With PET-OMat-S (machine-learned potential), we obtain for AuCuSn2 in P-3m1 a C44 of 27.04 GPa, a Poisson's ratio (Hill) of 0.352, a longitudinal sound speed in the polycrystalline material of 3.242 km/s, a vt (polycrystal) of 1.550 km/s and a Debye temperature (elastic) of 186.3 K.